## gas-phase reaction AuMe3(PH3) → AuMe3 + PH3
PBE0-D3(BJ) results
Au-P distance to the leaving ligand in the reactant: 2.320 Å
total Wiberg-Mayer bond order to the leaving ligand: 0.38
relaxed force constant of the bond that breaks: 145 N/m
Bader charge on the leaving ligand in the reactant: 0.31 e
electronic dissociation energy to unrelaxed fragments: 149 kJ/mol